BaC₂ (Cmmm, #65)
functional: DD-r2SCANH with spin-orbit coupling
difference between the lowest direct and fundamental band gaps (E_dir − Eg) in DD-r2SCANH: 0.84 eV

PdS₂O₇ (Cmcm, #63)
functional: DD-r2SCANH with spin-orbit coupling
difference between the lowest direct and fundamental band gaps (E_dir − Eg) in DD-r2SCANH: 0.00 eV